compound  symmetry  method  remark  E_form [eV per atom]
Ti2CoH2  I4/mmm, #139  r2SCAN meta-GGA  -  -0.45
TlHBr2  I4/mcm, #140  r2SCAN meta-GGA  -  -0.73
Rh5Ru  P4/mmm, #123  DFT-LDA  doubtful: it includes the strain energy of another functional's geometry  0.02
BaNiAs2  Cmcm, #63  SevenNet-l3i5 (machine-learned potential)  -  -0.73
Ba2NF  R-3m  DFT-LDA  -  -2.00
Ti2PdCu  P4/mmm, #123  MACE-MPA-0 (machine-learned potential)  doubtful: it relaxed to a cell whose proportions differ from the given one's by over 8%  -0.28
SbAl2B2As5  R3m, #160  MACE-MPA-0 (machine-learned potential)  -  0.09
Mg2NiCu  Fm-3m, #225  RPA@r2SCAN  -  -0.10
BaSr3H4P4  Imm2, #44  DFT (PBEsol)  -  -0.70
Li3CuCl4  I-42m, #121  AM05  doubtful: it includes the strain energy of another functional's geometry  -1.42
Y2S2Te  Immm, #71  LAK  doubtful: it includes the strain energy of another functional's geometry  -2.15
IrRh3  P4/mmm, #123  r2SCAN meta-GGA  -  -0.01
RbTl2CO3F  P21/m, #11  DFT (PBEsol)  -  -1.53
CuAgZnSiTe4  I-4, #82  HSE06 hybrid DFT  -  -0.28
KBaSeBr  P4/mmm  PET-OMAD-S (machine-learned potential)  -  -1.89
SbAlF6  R-3, #148  RPA@r2SCAN  -  -2.99